First-principles data

## FeVO4 (iron orthovanadate) (Cmcm, #63)
r2SCAN results
shear modulus G: 56 GPa
Young's modulus: 141 GPa